Computed values

- AlNiCoRu [F-43m]: WC density of states within about 0.2 eV of the Fermi level 1.027 states/eV per atom, mean Fermi velocity 1.911 10⁵ m/s, spin polarisation near the Fermi level 21.68 %, largest spin moment on one atom 0.937 μB
- GaAuS2 [P3m1]: PBEsol density of states within about 0.2 eV of the Fermi level 0.194 states/eV per atom, mean Fermi velocity 2.349 10⁵ m/s
- WAlCN [P3m1]: PBEsol density of states within about 0.2 eV of the Fermi level 0.244 states/eV per atom, mean Fermi velocity 4.007 10⁵ m/s, Drude plasma energy (mean over directions) 3.058 eV, Drude plasma energy (in the basal plane) 3.055 eV, Drude plasma energy (along c) 3.064 eV, resistivity times mean free path, ρλ (mean over directions) 23.04 10⁻¹⁶ Ω m²
- Ta5W3 [Cmm2]: PBEsol density of states within about 0.2 eV of the Fermi level 0.848 states/eV per atom
- bcc Tl: WC density of states within about 0.2 eV of the Fermi level 0.446 states/eV per atom, mean Fermi velocity 12.87 10⁵ m/s, Drude plasma energy (mean over directions) 8.705 eV, resistivity times mean free path, ρλ (mean over directions) 9.074 10⁻¹⁶ Ω m²
- PbMgCa2Ge2 [P-4m2], (110) plane strained biaxially by +2.4%: PBE (remark: doubtful) density of states within about 0.2 eV of the Fermi level 0.187 states/eV per atom
- InAg [P-6m2]: PBEsol density of states within about 0.2 eV of the Fermi level 0.283 states/eV per atom, mean Fermi velocity 11.26 10⁵ m/s
- InNi2Sb [Pmm2], under 4 GPa pressure: PBEsol density of states within about 0.2 eV of the Fermi level 0.398 states/eV per atom, mean Fermi velocity 5.281 10⁵ m/s
- LaAl2 [P6/mmm]: SCAN density of states within about 0.2 eV of the Fermi level 0.515 states/eV per atom, mean Fermi velocity 5.127 10⁵ m/s
- Bi4P3Cl3 [C2/m], (001) plane strained biaxially by -2.25%: PBE+D3(BJ) density of states within about 0.2 eV of the Fermi level 0.319 states/eV per atom, energy relative to the unstrained cell 4.720 meV/atom, mean in-plane stress, positive in tension -1.196 GPa
- ZrHf4C2N3 [Imm2], (001) plane strained biaxially by +1.5%: RPBE density of states within about 0.2 eV of the Fermi level 0.242 states/eV per atom
- Ta2F [Fmmm]: r²SCAN density of states within about 0.2 eV of the Fermi level 0.542 states/eV per atom, mean Fermi velocity 5.391 10⁵ m/s
- HfTa4C5 [Immm], -0.5% uniaxial strain along [001]: PBE density of states within about 0.2 eV of the Fermi level 0.268 states/eV per atom, energy relative to the unstrained cell 0.524 meV/atom, uniaxial stress, positive in tension -2.513 GPa
- Ni5PtFeMn [Pmm2], at the lattice parameters of MnFeCoNi5: PBEsol density of states within about 0.2 eV of the Fermi level 0.797 states/eV per atom, spin polarisation near the Fermi level -17.06 %, largest spin moment on one atom 3.054 μB
- MoWSi4 [Cmmm], (100) plane strained biaxially by -3%: LDA density of states within about 0.2 eV of the Fermi level 0.074 states/eV per atom, energy relative to the unstrained cell 48.87 meV/atom, mean in-plane stress, positive in tension -21.32 GPa
- VSe2, freestanding sheet: WC (remark: doubtful) density of states within about 0.2 eV of the Fermi level 0.707 states/eV per atom, largest spin moment on one atom 0.256 μB
- Pd2LaGe2 [I4/mmm], [001] axis strained uniaxially by -4.5%: optB88-vdW density of states within about 0.2 eV of the Fermi level 0.482 states/eV per atom, energy relative to the unstrained cell 9.869 meV/atom, uniaxial stress, positive in tension -3.529 GPa
- Ni2In-type Co2Ge: PBEsol density of states within about 0.2 eV of the Fermi level 1.056 states/eV per atom
- AgNiPd2 [F-43m], under 10 GPa pressure: r²SCAN density of states within about 0.2 eV of the Fermi level 0.969 states/eV per atom, mean Fermi velocity 2.586 10⁵ m/s, spin polarisation near the Fermi level -69.27 %, largest spin moment on one atom 0.862 μB
- GaBiSb2Te6 [R3m], at the lattice parameters of BiInSb2Te6: r2SCAN+D3(BJ) density of states within about 0.2 eV of the Fermi level 0.097 states/eV per atom
- hexagonal close-packed Lu, [0001] axis strained uniaxially by -1.5%: PBEsol density of states within about 0.2 eV of the Fermi level 1.670 states/eV per atom, mean Fermi velocity 3.087 10⁵ m/s
- Pt2Fe5Ru [Cmmm], +0.75% [100]/[010] shear strain: revPBE density of states within about 0.2 eV of the Fermi level 1.303 states/eV per atom, spin polarisation near the Fermi level -13.98 %, largest spin moment on one atom 2.829 μB
- ScH2Cl [P6/mmm]: PBE density of states within about 0.2 eV of the Fermi level 0.081 states/eV per atom, shear modulus (Hill average) 33.57 GPa, Young's modulus (Hill average) 86.11 GPa, elastic constant C11 131.4 GPa, elastic constant C12 40.75 GPa, elastic constant C13 0.59 GPa
- beta-MoGe2 [I4/mmm], under 3 GPa pressure: PBE density of states within about 0.2 eV of the Fermi level 0.258 states/eV per atom, mean Fermi velocity 3.945 10⁵ m/s